| Formula | Space group | System | Method | Volume [Å³ per atom] |
|---|---|---|---|---|
| LaPdGe2Si | I4mm, no. 107 | ε_biax = -2% in the (100) plane | OFR2 | 18.9 |
| AuPN2 | I-42d, no. 122 | - | BLYP | 12.1 |